Simulation summary

compound; symmetry; system; functional; result
alpha-cobalt sulfate; -; -; r²SCAN+U; "rms displacement at 298 K (Co, a) 0.104 Å; rms displacement at 298 K (Co, b) 0.078 Å; rms displacement at 298 K (Co, c) 0.073 Å; rms displacement at 298 K (S, a) 0.080 Å; rms displacement at 298 K (S, b) 0.067 Å; rms displacement at 298 K (S, c) 0.075 Å"
VGe2; P6222; -; r2SCAN; "rms displacement along one axis at 0 K (V) 0.039 Å; rms displacement along one axis at 0 K (Ge) 0.038 Å"
Cu2InAlSeS3; P1, #1; n-type conduction; r²SCAN + spin-orbit coupling; "highest power factor over relaxation time (300 K) 1.7 ×10¹⁰ W/(m K² s); highest power factor over relaxation time (600 K) 4.5 ×10¹⁰ W/(m K² s); highest power factor over relaxation time (900 K) 8.1 ×10¹⁰ W/(m K² s)"
NaBa3RuO6; R-3c, #167; absolute temperature 300 K; r2SCAN; "cubic forces at classical thermal displacements percent of harmonic 18; four phonon percent of heat carrying phonons scattering 4; tunnelling percent of conductivity 6"